{"formula": "Ta3Ni20B6", "sg": "Fm-3m", "xc": "r²SCAN", "remark": "metallic, and in good metals electrons carry most of the heat", "bulk over shear modulus": 2.50, "longitudinal sound speed [km/s]": 6.29, "transverse sound speed [km/s]": 3.21, "mean sound speed [km/s]": 3.60, "Debye temperature [K]": 498, "minimum lattice thermal conductivity [W/(m K)]": 1.5}
{"formula": "Ni3Rh2", "sg": "Immm", "xc": "r²SCAN", "net moment [μB per atom]": 0.89}
{"formula": "Hf2PdPt", "sg": "Amm2", "xc": "r²SCAN", "mean Bader basin volume (Hf) [Å³]": 13.7, "mean Bader basin volume (Pd) [Å³]": 22.2, "mean Bader basin volume (Pt) [Å³]": 24.7}
{"formula": "C15 CeOs2", "xc": "r²SCAN", "unscreened plasma energy of free electrons [eV]": 2.32, "lowest plasmon [eV]": 14.97, "plasmonic quality −ε1/ε2 at 633 nm": 0.16, "sunlight absorbed by an opaque piece [%]": 33, "daylight through a 10 nm film [%]": 15, "mean interband ε2 from 800 to 2500 nm": 83}
{"formula": "YbFe4P12", "sg": "Im-3", "xc": "r²SCAN", "band centre from the Fermi level (filled shells, P 3p) [eV]": -4.01}
{"formula": "CoNiPd3", "sg": "P21/m", "xc": "r²SCAN", "electrons per atom (filled shells, Co 3d)": 7.6, "band centre from the Fermi level (filled shells, Co 3d) [eV]": -2.83, "electrons per atom (filled shells, Ni 3d)": 8.7, "band centre from the Fermi level (filled shells, Ni 3d) [eV]": -2.09, "electrons per atom (filled shells, Pd 4d)": 9.3, "band centre from the Fermi level (filled shells, Pd 4d) [eV]": -3.01}
{"formula": "Cu15Ga4Si", "sg": "P4/mmm", "xc": "r²SCAN", "permittivity at 633 nm (ε1)": -12, "permittivity at 633 nm (ε2)": 12}
{"formula": "AgMnO3", "sg": "P-1", "xc": "r2SCAN+U", "elastic constant (C44) [GPa]": 34.3, "elastic constant (C55) [GPa]": 58.0, "elastic constant (C66) [GPa]": 69.0, "elastic constant (C14) [GPa]": 2.3, "elastic constant (C15) [GPa]": -7.2, "elastic constant (C16) [GPa]": 18.8}
{"formula": "Sc4RuCu2Zn", "sg": "R-3m", "xc": "r²SCAN", "unscreened plasma energy of free electrons [eV]": 4.21, "least unscreened plasma energy over polarisations [eV]": 4.09, "lowest plasmon [eV]": 13.18, "sunlight absorbed by an opaque piece [%]": 43, "daylight through a 10 nm film [%]": 32, "width of hyperbolic range [eV]": 0.00}
{"formula": "KNaSO4", "sg": "P-3m1", "xc": "r2SCAN with spin–orbit coupling", "valence spin splitting [meV]": 0.00, "valence spin splitting coefficient α [eV Å]": 0.00, "conduction spin splitting [meV]": 0.00, "conduction spin splitting coefficient α [eV Å]": 0.00}
{"formula": "Sc2MnNi9", "sg": "P4/mmm", "xc": "r²SCAN", "mean Bader basin volume (Sc) [Å³]": 9.2, "mean Bader basin volume (Mn) [Å³]": 10.2, "mean Bader basin volume (Ni) [Å³]": 12.8}
{"formula": "SrAgAs", "sg": "P63/mmc", "xc": "r²SCAN", "electron density of states mass [m_e]": 0.039, "effective density of conduction states at 300 K [per cm³]": 2e+17, "distance to the next conduction band [eV]": 0.58, "hole mass [m_e]": 0.17, "hole density of states mass [m_e]": 0.34, "effective density of valence states at 300 K [per cm³]": 5.1e+18}
{"formula": "BaTiS3", "sg": "P21/m", "xc": "r2SCAN+rVV10", "elastic constant (C11) [GPa]": 62.6, "elastic constant (C12) [GPa]": 29.1, "elastic constant (C13) [GPa]": 28.2, "elastic constant (C22) [GPa]": 126, "elastic constant (C23) [GPa]": 25.6, "elastic constant (C33) [GPa]": 71.8}
{"formula": "Sc4AuAlC2", "sg": "P-6m2", "xc": "r²SCAN", "volume [Å³ per atom]": 17.2}
{"formula": "SrIrAs2", "sg": "R-3m", "xc": "r²SCAN", "computed band gap [eV]": 0.00}
{"formula": "Zr3NiIr2In2Al", "sg": "Amm2", "xc": "r²SCAN", "mean interband ε2 from 800 to 2500 nm": 28}